formula & space group & system & method & remark & result \\
\hline
As1 Ge1 Se1 & #12 & freestanding sheet, 1-layer slab & HSE06+D3 & - & E$_{vac}$ − E$_{CBM}$ 3.83 eV \\
P1 Pd4 & #88 & - & PBEsol & - & electronic density of states near the Fermi level (within about 0.2 eV) 0.415 states/eV per atom \\
C2 Hf3 N2 Zr1 & #160 & (11$\bar{2}$0) facet, 6.5-Å-thick slab & PBEsol & - & surface energy 3.41 J/m2 \\
Mo1 P4 Ta1 W2 & #187 & - & SevenNet-l3i5 (machine-learned potential) & - & mean atomic volume 15.0 Å³/atom \\
Cu3 P1 S2 Se2 & #31 & bismuth substitutional on selenium (Bi$_{Se}$) (site 1 of 2), 1/8 substitution & r2SCAN & - & lattice parameter a 7.338 Å; unit-cell edge length b 6.603 Å; c lattice constant 6.306 Å; average nearest-neighbor distance at the 4-coordinate dopant site 2.617 Å; volumetric strain based on volume per atom 2.099 % \\
BaSiO3 & P212121 & (001) surface, 18.7 Å film & HSE06 & - & calculated lowest direct bandgap 5.351 eV \\
Al2 As2 Ga1 P1 & #12 & - & PBEsol & - & electronic density of states near the Fermi level (within about 0.4 eV) 0.393 states/eV per atom \\
La1 N1 Ni1 & #131 & - & PBEsol & - & electronic density of states near the Fermi level (within about 0.4 eV) 0.573 states/eV per atom; Hill-averaged shear modulus G$_{H}$ 48.05 GPa; Hill-averaged Young's modulus 129.1 GPa; single-crystal elastic constant C11 258.0 GPa; single-crystal elastic constant C12 96.82 GPa; single-crystal elastic constant C13 85.40 GPa \\
Au1 Cs1 P1 Rb1 & #40 & (010) facet, 7.6-Å-thick slab & r2SCAN & - & mean distance to the closest neighbouring atom 2.855 Å; film thickness (nucleus to nucleus) 7.995 Å; closest atom–atom distance 2.354 Å \\
As1 Cs2 Sb1 Sr2 & #99 & neutral strontium on the cesium site (Sr$_{Cs}$) (14-fold site), 24-atom cell, chemical potentials of the pure elements & mBEEF & doubtful: it includes the strain energy of another functional's geometry & E$_{form}$ 1.18 eV \\
Ba3 Ir2 O9 Sr1 & #164 & - & r2SCAN & - & net magnetization 0.27 μB per atom \\
Al1 O9 Sr3 Ti2 & #164 & neutral oxygen monovacancy (V$_{O}$) (next to 1 Al and 1 Ti), 45-atom cell, chemical potentials of the pure elements & r2SCAN & doubtful & E$_{form}$ -0.07 eV \\
Mo3 Nb1 S3 Se5 & #8 & neutral sulfur monovacancy (V$_{S}$) (next to 3 Mo), periodic cell with 24 atoms & LDA & - & electronic density of states near the Fermi level (within about 0.4 eV) 0.411 states/eV per atom \\
Al1 Au2 Ga1 S4 & #23 & - & PET-OMat-S+D3(BJ) (machine-learned potential) & - & mean atomic volume 21.0 Å³/atom \\
Ba2 H2 S1 & #164 & - & TPSS & - & m$_{e}$* 0.72 m₀ \\
I3 In2 Na1 & #71 & - & LDA & - & calculated electronic band gap 1.27 eV \\
In4 Pd2 Rh1 & #139 & - & HISS & - & electronic density of states near the Fermi level (within about 0.4 eV) 0.358 states/eV per atom \\
Mn1 Mo2 Ru2 Ta1 & #139 & - & r²SCAN+rVV10 & doubtful: it includes the strain energy of another functional's geometry & alloy formation enthalpy from the P4/mmm parent compounds Ta$_{3}$MnRu$_{2}$ and Mo$_{3}$MnRu$_{2}$ 98.34 meV atom⁻¹ \\
Zr7C3N4 & Cm & - & r²SCAN+D3(BJ) & - & electronic density of states near the Fermi level (within about 0.4 eV) 0.228 states/eV per atom \\
Nb3Te5Se & Cm & - & HSE06+D3(BJ) & - & electronic density of states near the Fermi level (within about 0.4 eV) 0.604 states/eV per atom; alloy formation enthalpy from the R3m parent compounds NbSe$_{2}$ and NbTe$_{2}$ 10.03 meV atom⁻¹ \\
Ag1 Cu1 F3 & #62 & - & r2SCAN & doubtful: it relaxed to a cell whose proportions differ from the given one's by over 8% & mean atomic volume 12.4 Å³/atom \\
Hf4Zr4Mo3WIr4 & P-43m & - & HSE06 & - & formation enthalpy -0.59 eV per atom \\
Mg2Hg4SeS5 & P1 & - & r2SCAN & - & S-wave velocity of the polycrystalline material 1.641 km/s; Debye temperature from elastic constants 187.4 K \\
Ge2 Mg1 O6 Sn1 & #146 & bismuth substitutional on germanium (Bi$_{Ge}$) (site 2 of 2), 1/8 substitution & HSE06 & doubtful & net spin magnetic moment per cell 1 μB \\
As4 Ga2 In3 P1 & #8 & (010) facet, 6.2-Å-thick slab & optPBE-vdW & doubtful: it includes the strain energy of another functional's geometry & surface energy 0.64 J/m2 \\
Ca1 Hg1 I2 & #166 & (11$\bar{2}$0) facet, 15.4-Å-thick slab & r2SCAN & - & E$_{vac}$ − E$_{CBM}$ 2.33 eV \\
Cu3 Sr5 & #69 & neutral copper monovacancy (V$_{Cu}$) (8-fold site), periodic cell with 32 atoms & r2SCAN & - & electronic density of states near the Fermi level (within about 0.4 eV) 0.717 states/eV per atom \\
CoNi5 & P-6m2 & - & PBEsol & - & net magnetization 0.80 μB per atom \\
As1 Ga6 P5 & #5 & - & HSE06 & - & Hill-averaged shear modulus G$_{H}$ 55.34 GPa; Hill-averaged Young's modulus 136.4 GPa; polycrystalline Poisson's ratio ν (Hill average) 0.232; empirical-model Hv 8.357 GPa; isotropic aggregate V$_{P}$ 6.067 km/s; S-wave velocity of the polycrystalline material 3.583 km/s \\
Ca2AlNbO6 & P21/c & - & PBEsol & - & formation enthalpy -3.10 eV per atom \\
Au4 La1 & #139 & - & r2SCAN & - & mean atomic volume 21.7 Å³/atom \\
F1 O3 Sc1 Sr2 & #129 & - & PBEsol & - & hole eff. mass (directional harmonic avg.) 1.697 m₀; Hill-averaged shear modulus G$_{H}$ 47.86 GPa; Hill-averaged Young's modulus 124.4 GPa; single-crystal elastic constant C11 172.0 GPa; single-crystal elastic constant C12 69.87 GPa \\